- NiAgIn4 [P4/mmm], neutral point defect Ni_{In}, supercell size: 24 atoms: rev-vdW-DF2 density of states within about 0.4 eV of the Fermi level 0.492 states/eV per atom
- Ru4RhAl5 [P4/mmm], point defect Au_{Ru} (site 1 of 2), 1/16 substitution: PBEsol density of states within about 0.4 eV of the Fermi level 0.552 states/eV per atom
- BaSr2AlO [Pmmm], neutral Sr vacancy, 30-atom cell: r²SCAN+rVV10 density of states within about 0.4 eV of the Fermi level 0.682 states/eV per atom
- Ti3Nb3Si4 [Amm2], Hf substituting for Ti (6-fold site), 1 in 9: r2SCAN density of states within about 0.4 eV of the Fermi level 0.368 states/eV per atom
- Ti4MnRh3 [P4/mmm], Ir substituting for Rh (next to 1 Mn, 5 Rh and 8 Ti), 1 in 12: HSEsol (remark: doubtful: the cell isn't fully relaxed) density of states within about 0.4 eV of the Fermi level 0.368 states/eV per atom
- Ru4Zn2SnGe [P4/mmm], neutral point defect Ge_{Zn} (8-fold site), supercell size: 32 atoms: PBEsol density of states within about 0.4 eV of the Fermi level 0.829 states/eV per atom
- TiPtS3Te [P3m1], point defect As_{S} (site 3 of 3), doped with 16.7% arsenic: vdW-DF3-opt2 density of states within about 0.4 eV of the Fermi level 0.502 states/eV per atom
- Nb5Pt4Cu [P4/mmm]: PBEsol density of states within about 0.4 eV of the Fermi level 0.729 states/eV per atom
- FeIr3 [Pm-3m], point defect Mg_{Fe}, 1/8 substitution: SCAN+rVV10 density of states within about 0.4 eV of the Fermi level 0.906 states/eV per atom, spin polarisation near the Fermi level 28.82 %, largest spin moment on one atom 3.168 μB
- YSi2 [P6/mmm], point defect Cu_{Si}, 1/16 substitution: HSE06 density of states within about 0.4 eV of the Fermi level 0.403 states/eV per atom
- Ca2ZnGa7 [P-4m2]: TASK density of states within about 0.4 eV of the Fermi level 0.185 states/eV per atom
- TaNi9Zn2 [P4/mmm]: SOGGA density of states within about 0.4 eV of the Fermi level 0.988 states/eV per atom, spin polarisation near the Fermi level -27.66 %, largest spin moment on one atom 0.389 μB